According to r2SCAN, In3Sn (100) [P4/mmm, no. 123] (2 In termination above InSn and, on the other side, InSn termination above 2 In) has an averaged surface energy E_surf of 0.37 J/m2 and a half the trace of the mean surface stress tensor (tensile positive) of 1.1 N/m.
According to r2SCAN, the (10-11) surface of Zr5FeSb3 [P63/mcm] (ending in Zr (out of ZrFe) over Sb, Zr, ZrSb, Zr, Sb, Zr, ZrFe, Sb, Zr, ZrSb, Zr, Sb, ZrFe, Zr, Sb, Zr, ZrSb, Zr, Sb, Zr, ZrFe and Sb and, on the other side, ending in Zr over Fe (out of ZrFe) and Sb) has an averaged surface energy E_surf of 1.53 J/m2 and a half the trace of the mean surface stress tensor (tensile positive) of 1.6 N/m.